{"formula": "CH₂ClHgN₅", "sg": "P2₁/c, #14", "xc": "r2SCAN+rVV10", "EFG V_zz (Hg) [×10²¹ V/m²]": -53.9, "asymmetry parameter of the electric field gradient at Hg": 0.06, "magnitude of C_Q(Hg) [MHz]": 504, "maximum mercury nuclear quadrupole resonance (NQR) frequency [MHz]": 252, "EFG V_zz (C) [×10²¹ V/m²]": 1.83}
{"formula": "WFe₂Ir", "sg": "P4/mmm, #123", "xc": "r²SCAN", "EFG V_zz (Ir) [×10²¹ V/m²]": 11.0, "asymmetry parameter of the electric field gradient at Ir": 0.00}
{"formula": "Ag3IrCl2F6", "sg": "C2/m", "xc": "r²SCAN", "EFG V_zz (Ir) [×10²¹ V/m²]": 26.3, "asymmetry parameter of the electric field gradient at Ir": 0.71, "magnitude of C_Q(Ir) [MHz]": 519, "maximum iridium nuclear quadrupole resonance (NQR) frequency [MHz]": 281}
{"formula": "AgAu₇Ga₂Sn₂", "sg": "I4/mmm, #139", "xc": "r²SCAN", "EFG V_zz (Ag) [×10²¹ V/m²]": 0.59, "asymmetry parameter of the electric field gradient at Ag": 0.19}
{"formula": "Y₂IrB₁₀", "sg": "Pbam, #55", "xc": "r²SCAN", "EFG V_zz (Ir) [×10²¹ V/m²]": -6.66, "asymmetry parameter of the electric field gradient at Ir": 0.17, "magnitude of C_Q(Ir) [MHz]": 131, "maximum iridium nuclear quadrupole resonance (NQR) frequency [MHz]": 66.1}
{"formula": "L10 FeAu", "xc": "r²SCAN", "EFG V_zz (Au) [×10²¹ V/m²]": -3.06, "asymmetry parameter of the electric field gradient at Au": 0.00, "magnitude of C_Q(Au) [MHz]": 40.5, "maximum gold nuclear quadrupole resonance (NQR) frequency [MHz]": 20.2}
{"formula": "Hf₂ZrPt", "sg": "P4/mmm, #123", "xc": "r²SCAN", "EFG V_zz (Hf) [×10²¹ V/m²]": 7.16, "magnitude of C_Q(Hf) [MHz]": 584, "maximum hafnium nuclear quadrupole resonance (NQR) frequency [MHz]": 125}
{"formula": "platinum (Pt)", "sg": "I4/mmm, #139", "xc": "r²SCAN", "EFG V_zz (Pt) [×10²¹ V/m²]": -0.80, "asymmetry parameter of the electric field gradient at Pt": 0.00}
{"formula": "Ca₂Ir₂Al₃", "sg": "C2/m, #12", "xc": "r²SCAN", "EFG V_zz (Ir) [×10²¹ V/m²]": -26.8, "asymmetry parameter of the electric field gradient at Ir": 0.35}
{"formula": "Mg₂Pt₃Ge", "sg": "P6₃/mmc, #194", "xc": "r²SCAN", "EFG V_zz (Pt) [×10²¹ V/m²]": -18.1, "asymmetry parameter of the electric field gradient at Pt": 0.94}
{"formula": "Mg₂AuGe", "sg": "P4/mmm, #123", "xc": "r²SCAN", "EFG V_zz (Au) [×10²¹ V/m²]": 8.51, "asymmetry parameter of the electric field gradient at Au": 0.00}
{"formula": "IrPdAs", "sg": "P4/nmm, #129", "xc": "r²SCAN", "EFG V_zz (Ir) [×10²¹ V/m²]": 6.99, "asymmetry parameter of the electric field gradient at Ir": 0.00, "magnitude of C_Q(Ir) [MHz]": 138, "maximum iridium nuclear quadrupole resonance (NQR) frequency [MHz]": 68.9}
{"formula": "Sr₃Ir₂Ge₄", "sg": "C2/m, #12", "xc": "r²SCAN", "EFG V_zz (Ir) [×10²¹ V/m²]": -23.2, "asymmetry parameter of the electric field gradient at Ir": 0.48, "magnitude of C_Q(Ir) [MHz]": 458, "maximum iridium nuclear quadrupole resonance (NQR) frequency [MHz]": 238}
{"formula": "AgHg₂GaTe₄", "sg": "I4̄2m, #121", "xc": "r2SCAN+rVV10", "EFG V_zz (Hg) [×10²¹ V/m²]": -1.97, "asymmetry parameter of the electric field gradient at Hg": 0.00, "magnitude of C_Q(Hg) [MHz]": 18.4, "maximum mercury nuclear quadrupole resonance (NQR) frequency [MHz]": 9.21}
{"formula": "Mn₅Ir", "sg": "Cmmm, #65", "xc": "r²SCAN", "EFG V_zz (Ir) [×10²¹ V/m²]": -6.61, "asymmetry parameter of the electric field gradient at Ir": 0.17, "magnitude of C_Q(Ir) [MHz]": 130, "maximum iridium nuclear quadrupole resonance (NQR) frequency [MHz]": 65.5}
{"formula": "ZrPdGa", "sg": "P6̄m2, #187", "xc": "r²SCAN", "EFG V_zz (Zr) [×10²¹ V/m²]": -4.77, "asymmetry parameter of the electric field gradient at Zr": 0.02, "magnitude of C_Q(Zr) [MHz]": 20.3, "maximum zirconium nuclear quadrupole resonance (NQR) frequency [MHz]": 6.08, "asymmetry parameter of the electric field gradient at Pd": 0.03}
{"formula": "NaIr₄P₁₂", "sg": "Im3̄, #204", "xc": "r²SCAN", "EFG V_zz (Ir) [×10²¹ V/m²]": -2.66, "asymmetry parameter of the electric field gradient at Ir": 0.00, "magnitude of C_Q(Ir) [MHz]": 52.5, "maximum iridium nuclear quadrupole resonance (NQR) frequency [MHz]": 26.3}
{"formula": "Ca4AuIn", "sg": "P21/m", "xc": "r²SCAN", "EFG V_zz (Au) [×10²¹ V/m²]": 10.4, "asymmetry parameter of the electric field gradient at Au": 0.04, "magnitude of C_Q(Au) [MHz]": 137, "maximum gold nuclear quadrupole resonance (NQR) frequency [MHz]": 68.6}
{"formula": "SrCa₂RhIn", "sg": "P4/mmm, #123", "xc": "r²SCAN", "EFG V_zz (Ca) [×10²¹ V/m²]": -4.63, "asymmetry parameter of the electric field gradient at Ca": 0.11, "magnitude of C_Q(Ca) [MHz]": 4.57, "maximum calcium nuclear quadrupole resonance (NQR) frequency [MHz]": 0.977}
{"formula": "Sr2IrO5", "sg": "Pnma", "xc": "r²SCAN", "EFG V_zz (Ir) [×10²¹ V/m²]": -16.4, "asymmetry parameter of the electric field gradient at Ir": 0.15, "magnitude of C_Q(Ir) [MHz]": 324, "maximum iridium nuclear quadrupole resonance (NQR) frequency [MHz]": 162}
{"formula": "CoIr3", "sg": "P63/mmc", "xc": "r²SCAN", "EFG V_zz (Ir) [×10²¹ V/m²]": 1.61, "asymmetry parameter of the electric field gradient at Ir": 0.45}
{"formula": "CaPt4Sn2", "sg": "P42/mnm", "xc": "r²SCAN", "EFG V_zz (Pt) [×10²¹ V/m²]": 8.26, "asymmetry parameter of the electric field gradient at Pt": 0.85}
{"formula": "EuYbHg₂Bi₄", "sg": "I4mm, #107", "xc": "r2SCAN+rVV10", "EFG V_zz (Hg) [×10²¹ V/m²]": -7.55, "asymmetry parameter of the electric field gradient at Hg": 0.07}
{"formula": "Ba₂Ir₂Ga₂B", "sg": "C2/m, #12", "xc": "r²SCAN", "EFG V_zz (Ir) [×10²¹ V/m²]": 10.7, "asymmetry parameter of the electric field gradient at Ir": 0.44}